Simulation summary

| Compound | Symmetry | Case | Theory | Remark | Binding energy (most stable structure identified, positive for attraction and negative for repulsion) [eV] |
|---|---|---|---|---|---|
| Mo (molybdenum) | #229 | Cu–Cu solute pair (both atoms on Mo lattice sites), periodic simulation cell of 108 sites | PBEsol on rescaled r²SCAN geometries | the same calculation in r2SCAN missed its lab check on indium's pairs in Cu and Ag | 0.213 |
| Ru (elemental ruthenium) | #194 | interstitial B paired with interstitial N, periodic simulation cell of 96 sites | RPBE on rescaled r²SCAN geometries | not checked against measurements; may not be converged with the cell's size; may not be converged with the k-mesh | 0.039 |